When the Ar interstitial in Ti2AlC (P63/mmc) (most stable site, Ar next to 2 Ti and 3 Al, host Al displaced off the lattice sites) is calculated with r2SCAN (remark: rough, from a coarse k-mesh), the relaxation volume is 14.2 Å3. We ran HSE06 on r²SCAN+rVV10 geometries on monoclinic (P21/c) Hf0.5Zr0.5O2 with La on 6.25% of the cation sites and H on 3.12% of the anion sites (stress-free, one quasi-random Hf15Zr15La2O62H2 cell) (remark: not checked against measurements) and found that its energy difference from the polar Pca2_1 phase, E − E(Pca2_1) is -36.7 meV per formula unit. We ran rev-vdW-DF2 on an ordered monolayer of the alcohol C12H26O (R-OH → RO* + ½ H2, R = dodecyl) on clean RuAl(110) surface (3.19 molecules per nm², 2 per cell) (remark: this kind of calculation missed its lab check; r2SCAN+rVV10's magnetism here may be an artefact; such changes were mostly too negative) and found that its work function shift ΔΦ on coating is -1.65 eV. When the gas-phase ligand exchange W((CH3)3CN)2(N(CH3)2)2 + AlH3 → WH((CH3)3CN)2(N(CH3)2) + AlH2(N(CH3)2) is calculated with transition-state theory with Eckart tunneling on ωB97M-V//ωB97X-D3(BJ) (ωB97X-V for some structures) (remark: not checked against measurements; in ωB97M-V at 300 °C it's limited by collisions, so only an upper bound; overstated, as the saddle lies below the reactants; the pair may be trapped as a complex), the log10 of the high-pressure-limit rate constant (cm³ molecule⁻¹ s⁻¹) at 100 °C is -9.4, the log10 of the high-pressure-limit rate constant (cm³ molecule⁻¹ s⁻¹) at 200 °C is -9.3, the log10 of the high-pressure-limit rate constant (cm³ molecule⁻¹ s⁻¹) at 300 °C is -9.3 and the log10 of the high-pressure-limit rate constant (cm³ molecule⁻¹ s⁻¹) at 400 °C is -9.3. When Cl on C's site next to Ga on Si's site in 4H-SiC (P63mc) (4H polytype, charge -1, spin 1/2, on the hexagonal site of C and the hexagonal site of Si, about C1 symmetry, nucleus: Ga with 3 C at 1.93 to 1.94 Å and 1 Cl at 2.32 Å, part of the defect, 3.83 Å from the atom with the most spin) is calculated with PBEsol on HSE06 geometries, the ⁶⁹Ga quadrupolar coupling constant C_Q is 91.9 MHz and the local spin population from Voronoi analysis is 0.000 electrons. We ran r²SCAN on HSE06 geometries on a vanadium atom occupying a Ga lattice site in IGZO (P2/m) (Ga and Zn ordered in rows, charge 0, spin 1, about Cs symmetry, nucleus: Ga with 5 O at 1.87 to 2.17 Å, 3.32 Å from the atom with the most spin, mean of 2 alike) (remark: the isotropic part lacks core polarization; in a test radical the isotropic part was over 25% off the all-electron value) and found that its Fermi contact term for ⁶⁹Ga is 13.1 MHz and its dipolar hyperfine coupling T(⁶⁹Ga) (A∥ = A_iso + 2T) is 0.62 MHz. When a Tc atom occupying an Al lattice site in w-aluminum nitride (net spin 0 μB at charge 0 and 1 μB at charge -1, in a metastable form at charge -1) is calculated with HISS, the ΔQ (0/-1) is 1.13 amu^½ Å and the largest shift in atomic position between the relaxed 0 and -1 charge states is 0.15 Å. We ran PBE0-D3(BJ)/SMD//B3LYP-D4 on the aqueous oxidation of the Si-Si bond of SiH2(OH)-SiH2BH3⁻ (a cluster model of boron-doped silicon) by peracetic acid (3 further explicit waters, etchant at 1 mol/L, a second alternative to the lowest path found, one-step oxidation) (remark: this method missed its lab check) and found that its Gibbs energy of activation at 25 °C taken as the largest increase from the reactants or any preceding minimum is 85.5 kJ mol⁻¹. When a Re atom occupying a Ga lattice site in α-gallium(III) nitride (charge +3, spin 1/2, about Cs symmetry, nucleus: N with 1 Re at 1.86 Å and 3 Ga at 2.06 to 2.14 Å, 1.86 Å from the atom with the most spin) is calculated with HSE06, the smallest-magnitude principal value of the ¹⁴N hyperfine tensor is 3.98 MHz, the nitrogen-14 hyperfine interaction tensor eigenvalue with the middle absolute value is -4.03 MHz, the ¹⁴N hyperfine A-tensor eigenvalue with the largest absolute value is -4.99 MHz and the part of the ¹⁴N hyperfine constant a_iso due to core-electron spin polarization is -1.17 MHz. We ran LAK with a full core hole on r²SCAN geometries on a hydroxyl's O at interstitial H (charge +1) in a-In–Ga–Zn–O with cation ratio In:Ga:Zn = 4:1:1 (remark: such values missed their lab check; a learned potential made the glass; some sites aren't minima in HSE06; some sites include a lasting rearrangement of the glass) and found that its first-moment (centroid) shift ΔE of the O K-edge absorption versus the same atom in the defect-free host, mean for the 6 sites coordinated to 2 In and 1 Zn is 1.03 eV and its ΔE_centroid(O K-edge), defect minus pristine at the same atom, mean of 11 sites bonded to 3 In is 1.00 eV. We ran r2SCAN on an O atom (bonded to 2 In and 2 Zn; 2.43 Å from the defect) at an O vacancy (charge +2; the missing O was bonded to 3 In and 1 Zn; nearest metals In at 2.2 Å, Zn at 2.2 Å, In at 2.5 Å, In at 2.5 Å and Zn at 3.2 Å) in amorphous In-Zn mixed oxide with a molar In-to-Zn ratio of 1:2 (remark: such values missed their lab check; a learned potential made the glass; includes a lasting rearrangement of the glass; the sign means little, as η is near 1) and found that its C_Q(¹⁷O) is 2.37 MHz and its electric field gradient asymmetry parameter is 0.99. When the reaction HF(g) → F(surface) + 1/2 H2(g) on initially clean GaAs(110) after adsorption of 1.5 F atoms per nm² (1.35 nm² cell) is calculated with rev-vdW-DF2//r²SCAN+rVV10 (remark: r2SCAN+rVV10 missed its lab check on metals; a rebuilt layer, which a real surface needn't reach), the mean ΔE_rxn from zero up to this coverage is -0.40 eV. When Rh(hfac)(CO)2(ads) → Rh(hfac)(CO)(ads) + CO(ads) on Rh(111) bearing 7.6 H atoms per square nanometre (1.57 nm² cell, hfac: hexafluoroacetylacetonate) is calculated with rev-vdW-DF2 (remark: the barrier may be too high, as the path starts above the reactants' lowest state), the Rh-O bond length in the transition state (breaking bond) is 2.54 Å, the absolute value of the transition-state imaginary frequency, frozen slab is 78 1/cm, the total net Bader charge of the adsorbed species in the TS geometry is -0.99 e and the E_ZPE(TS) − E_ZPE(IS) is -0.04 eV. We ran r²SCAN+rVV10 on a C atom (bonded to 3 H and C, and to Mo of the surface) of intact adsorbed Ta(NtBu)(NEt2)3 on adsorbate-free Mo(110) (coverage 0.65 per nm²) and found that its shortest C–H bond is 1.09 Å, its longest C–H bond length is 1.13 Å, its r(C-C) is 1.51 Å, its carbon–molybdenum bond distance to the surface is 2.58 Å and its z − z(top heavy atom of the adsorbate-free surface) is 2.6 Å. When an O atom (in ClMoO2; bonded to Mo, and to Cu of the surface) of the adsorbed product of the step MoO2Cl2 → MoO2Cl* + Cl* on adsorbate-free Cu(110) (coverage 0.93 per nm²) is calculated with r²SCAN ΔSCF on r²SCAN+rVV10 geometries (remark: not checked against measurements; not fully relaxed in its magnetic state; the product may have lower forms), the ΔBE(O 1s) vs. O bonded to Mo in MoO2Cl2(g) (adsorbate-free surface work function Φ added) is -3.71 eV, the O 1s BE shift, initial-state part (adsorbate-free surface WF added, reference: O bonded to Mo in gas-phase MoO2Cl2) is -0.72 eV and the O 1s BE shift due to final-state effects, referenced to O bound to Mo in MoO2Cl2 vapor (WF of the adsorbate-free surface added to the BE) is -2.99 eV. We ran rev-vdW-DF2 on an ordered monolayer of the alcohol C4H10O (R-OH → RO* + ½ H2, R = butyl) on bare Ir(111) substrate (4.49 molecules per nm², 2 per cell) (remark: this kind of calculation missed its lab check; such changes were mostly too negative) and found that its work function shift ΔΦ on coating is -1.27 eV. When the dissociation of Ta(CH3O)4(NH2)* into Ta(CH3O)4(NH)* and H* on N-terminated ε-TaN(10-11) is calculated with harmonic transition-state theory on rev-vdW-DF2 (remark: this method missed its lab check on barriers), the log10(k_rev/s⁻¹) at 300 °C, per site at unit coverages is -4.5. We ran LAK on r²SCAN geometries on Cd-doped 4H-SiC (P6₃mc, 3.0×10²¹ cm⁻³, 6.25% of C sites substituted) (periodic array of neutral dopants, site beside 4 Si (hexagonal), at the undoped r2SCAN lattice, site symmetry 3m, no spin-orbit coupling) (remark: not checked against measurements; the structure may be peculiar to so small a cell; another form is close in energy, and other methods may prefer it) and found that its calculated mean position of the second-lowest impurity band in the band gap with respect to the valence band top is 2.33 eV, its calculated bottom of impurity band 2 in the band gap, counted from lowest, above the valence-band edge is 1.97 eV, its calculated E_top of the second-lowest in-gap impurity band − E_VBM is 2.55 eV, its filling of the second-lowest dopant-induced band in the gap is 100 %, its share on Cd of the second-lowest impurity band in the gap is 29 % and its fraction on the neighbours of Cd of the second-lowest impurity band in the gap is 28 %. When an O atom (bonded to 1 In and 2 Ga; 2.68 Å from the defect) at an O vacancy (charge +2; the missing O was bonded to 2 In and 1 Ga; nearest metals In at 2.1 Å, In at 2.4 Å, Ga at 2.8 Å, Ga at 3.1 Å and Zn at 3.3 Å) in a-In–Ga–Zn–O with cation ratio In:Ga:Zn = 2:3:1 is calculated with r2SCAN (remark: not checked against measurements; a learned potential made the glass; includes a lasting rearrangement of the glass; without the cell's charged background, about 0.2 eV higher per unit of positive charge; with the core hole its sign may differ), the initial-state O 1s core-level shift (CLS) from the mean O binding energy in the defect-free film is -0.09 eV and the initial-state oxygen 1s core-electron binding energy minus that of the same atom without the defect is 0.22 eV. We ran transition-state theory on PBE0-D3(BJ) on the gas-phase reaction AlMe2(tBu) → AlHMe2 + Me2C=CH2 (remark: not checked against measurements) and found that its log10 of the first-order rate coefficient at the high-pressure limit, in s⁻¹, at 200 °C is -1.1 and its log10 of the first-order rate coefficient at the high-pressure limit, in s⁻¹, at 300 °C is 1.3. When a freestanding anatase-phase (I41/amd) TiO2 nanosheet with (100) faces and 8 cation layers (2×1 cell, with 4 NH3 taken up on each face per 72 Å² cell) is calculated with PBEsol on r²SCAN+rVV10 geometries (remark: not checked against measurements; these methods wrongly put other TiO2 phases below rutile), the relative energy (bulk P42/mnm rutile plus free NH3 at 0 K taken as zero) is -45.5 meV per cation and the bulk energy difference ΔE (parent crystal minus P42/mnm rutile) is -63.4 meV per cation. We ran transition-state theory with Eckart tunneling on ωB97M-V//ωB97X-D3(BJ) on the gas-phase abstraction Pt(MeCp)(CH3)3 + Br → Pt(cyclo[C(CH2)CHCHCHCH])(CH3)3 + HBr (remark: not checked against measurements) and found that its log10 of the high-pressure-limit rate constant (cm³ molecule⁻¹ s⁻¹) at 100 °C is -15.8, its log10 of the high-pressure-limit rate constant (cm³ molecule⁻¹ s⁻¹) at 200 °C is -15.1, its log10 of the high-pressure-limit rate constant (cm³ molecule⁻¹ s⁻¹) at 300 °C is -14.6 and its log10 of the high-pressure-limit rate constant (cm³ molecule⁻¹ s⁻¹) at 400 °C is -14.2. We ran r²SCAN + transition-state theory with r²SCAN vibrations on calcium disilicide (R-3m) (0.2 at.% excess Ca) (remark: this method missed its lab check on diffusion in compounds; a lower path may exist) and found that its in-plane (basal) D_0 for net mass transport of Ca, non-tracer is 7e-05 cm²/s and its basal-plane activation volume ΔV* of the net-transport diffusion coefficient of Ca (not the tracer coefficient) is -0.08 atomic volumes. When the aqueous conversion of [Al(C2H4NO2)(H2O)4]²⁺ (octahedral, singlet, ligand bound by 1 amine N and 1 carboxyl O) to [Al(C2H5NO2)(OH)(H2O)4]²⁺ (octahedral, singlet, ligand bound by 1 carboxyl O, protonated at amine N) (balanced by liquid water; ligand, in any protonation state: glycinate) is calculated with r²SCAN-D4/SMD//B3LYP-D4 with no outer waters (remark: not checked against measurements), the standard Gibbs free energy change at 25 °C is -6.5 kJ mol⁻¹. When MoF5/SiH3Cl thermal ALD of MoSi2 on Mo/Si-terminated tetragonal MoSi2(110) (doses: 10 Pa for 2 s then 100 Pa for 10 s, with 5 s purges) is calculated with a mean-field microkinetic model on r²SCAN+rVV10//rev-vdW-DF2 (worse than guessing on published processes) (remark: this model missed its lab check; growth from the precursor alone may be false; some by-products' volatility is assumed; self-limited growth; the outcome rests on a by-product's vapour pressure, which is very unsure), the net areal density of Mo atoms added per cycle at 200 °C is 4.2 atoms/nm² and the net areal density of Si atoms added per cycle at 200 °C is 8.5 atoms/nm². We ran r²SCAN+rVV10 with PBEsol's Born charges and ε∞ on a (110) superlattice of perovskite SrTiO3 and CaTiO3 (1 and 3 cation planes in turn, stress-free, space group Pcc2, pseudocubic axes a ≤ b, single domain at 0 K and fixed strain) (remark: this method missed its lab check; the cell is polar, so this may be a frozen ferroelectric's response; omits the quantum motion that keeps real SrTiO3 non-polar) and found that its static relative permittivity ε_r (lowest principal value) is 49.6, its principal static dielectric constant ε_2 (ε_1 ≤ ε_2 ≤ ε_3) is 164 and its static dielectric constant κ along the highest-permittivity principal axis is 167. We ran r²SCAN+rVV10 on a C atom (in C11H19O2; bonded to H and 2 C) of reacted 2,2,6,6-tetramethyl-3,5-heptanedione (enol) (split into C11H19O2 (on Zr) and H (on O)) on OH-terminated m-ZrO2(-111) (4.5 bridging OH nm⁻²) (coverage 0.56 per nm²) (remark: other products may be lower) and found that its d(C–H) is 1.08 Å, its shortest C-C bond distance is 1.39 Å, its max. C-C bond distance is 1.42 Å and its z − z(top heavy atom of the adsorbate-free surface) is 2.6 Å. We ran r²SCAN+rVV10 on the reaction O-AlMeCl* + H2 → O-AlHCl* + CH4 (co-reactant's ligand exchange; following O-H* + AlMe2Cl → O-AlMeCl* + CH4; the grafted Al is bonded to one O and one OH of the surface) on SiO2(101) (α-cristobalite, 4.9 single silanols/nm²) (1.63 nm² cell) and found that its ZPE(TS) − ZPE(adsorbed reactants) is 0.08 eV, its zero-point correction to E_TS − E(separated reactants) is 0.13 eV, its zero-point energy correction to the adsorption energy before reaction is 0.05 eV and its zero-point contribution to the reaction energy, with reactants and products each at infinite separation is 0.18 eV. When a near-interfacial C_i defect in the SiO2-on-4H-SiC(1-100) structure (2.4 Å into the 4H-SiC from interface 1, bonded to 1 C + 2 Si at charge +2, bonded to 1 C + 3 Si at charge -2) is calculated with TASK (remark: one site in one model; its depth differs with its charge; the same calculation in HSE06 missed its lab check), the (+2/+1) charge transition level above the VBM of 4H-SiC is 0.64 eV and the (-1/-2) charge transition level above the VBM of 4H-SiC is 2.57 eV. We ran RPBE//rev-vdW-DF2 on the reaction Al(Me-amd)Cl* → Al(Me-amd)* + Cl* on Al/Cu-terminated η2-CuAl(001) (axes b < c < a) (Me-amd: N,N'-dimethylacetamidinate) (remark: this method puts whole depositions too far uphill) and found that its reaction energy with each species adsorbed separately is 0.86 eV. When the protonolysis channel of the gas-phase NbI5 + CH3CH(CH3)OH reaction leading to Nb(CH3CH(CH3)O)I4 + HI is calculated with ωB97X-D3(BJ), the new Nb–O bond length in the first product is 1.81 Å, the MBO(Nb–O) for the new bond in the first product is 1.19, the Hirshfeld partial charge on the Nb atom of the first product is 0.56 e, the newly formed H–I bond distance in product 2 is 1.61 Å and the second-product Mayer bond order for the newly created H–I bond is 0.99. We ran HSE06 on r²SCAN geometries on a Ga atom (bonded to 4 O; to 5 O without the defect; 3.18 Å from the defect) at an O vacancy holding one H (charge -1; as H on metal; the missing O was bonded to 1 In and 2 Ga; nearest metals In at 1.7 Å, Ga at 1.9 Å, Ga at 2.4 Å, In at 3.2 Å and Ga at 3.4 Å) in amorphous In-Ga mixed oxide with a molar In-to-Ga ratio of 2:1 (remark: such values missed their lab check; a learned potential made the glass; it may ionize in a larger cell; metals trap two of the electrons, and in HSE06 such forms are almost never as stable as charge +1; the sign means little, as η is near 1) and found that its ⁷¹Ga quadrupolar coupling constant C_Q is -19.7 MHz.